Calculated properties

| Crystal | System | Theory | Transition-state Al–I bond length for the bond being broken [angstrom] | Magnitude of the imaginary frequency at the transition state in the rigid-slab approximation [1/cm] | net atomic Bader charges summed over the adsorbate in the transition state [e] | ZPE correction to the forward barrier [eV] |
|---|---|---|---|---|---|---|
| the reaction Al(CH3)2ClI* → Al(CH3)2Cl* + I* on Al-terminated Al3Ti(110) | - | rev-vdW-DF2 | 3.38 | 49 | -0.85 | -0.01 |
| the reaction AlI4* → AlI3* + I* on Al-terminated θ-CuAl2(001) | - | rev-vdW-DF2 | 4.06 | 11 | -1.84 | 0.01 |
| reaction Al(dmap)I* → Al(dmap)* + I* on Al/Ni-terminated NiAl(110) | dmap: 1-dimethylamino-2-propoxide | rev-vdW-DF2 | 3.59 | 2 | 0.12 | -0.02 |